Computed values

Formula & Case & Theory & Remark & Defect level (-1/-2) above E$_V$ of a-InGa$_3$Zn$_2$O$_8$ [eV] \\
\hline
Zn on Hf's site near the interface of amorphous HfO2 on amorphous InGa3Zn2O8 & 0.9 Å into the amorphous HfO2 from interface 2, at a site bonded to 6 O & DFT-r2SCAN & one site in one model; a metastable level in HSE06; the glass itself may hold the carrier; the same calculation in HSE06 missed its lab check & 0.64 \\